Calculated properties

w-GaN:Y with Y at 16.7% of cation sites, (0001)-oriented film at -3% epitaxial strain, biaxial, one Ga40Y8N48 special quasirandom structure, uniform switching through the hexagonal layered (h-BN-type) phase by PBEsol (remark: not checked against measurements) => switching barrier 520.5 meV per formula unit, energy of the reversed state relative to the start, with the dopants left in place 3.9 meV per formula unit
Al-doped polar orthorhombic Hf0.5Zr0.5O2 (Pca2₁) with Al on 6.25% of cation sites and charge-compensating vacancies on 1.56% of O sites, uniform cation-plane-crossing switching path through Pbcm (oxygen crosses), (001) film, ε_biax = -2%, one quasirandom Hf15Zr15Al2O63 cell by HSE06 on r2SCAN+rVV10 geometries (remark: not checked against measurements) => switching barrier 145.9 meV per formula unit
Pca2₁ HfO2 with Gd on 6.25% and Ta on 6.25% of the cation sites, stress-free boundary conditions, one quasirandom Hf28Gd2Ta2O64 simulation cell, whole-cell polarization switching that swaps polar and spacer layers by r2SCAN (remark: not checked against measurements; another path to the same state is lower) => switching barrier 51.8 meV per formula unit
wurtzite-phase Ga0.75Sc0.25N in which 4.17% vacancies on the cation sublattice are compensated by 4.17% vacancies on the nitrogen sublattice, no applied stress, one quasirandom Ga34Sc12N46 supercell, single-domain homogeneous reversal by way of the h-BN-type structure by PBEsol (remark: not checked against measurements; includes an atom's hop to another site) => switching barrier 256.6 meV per formula unit, energy of the reversed state relative to the start, with the dopants left in place 5.1 meV per formula unit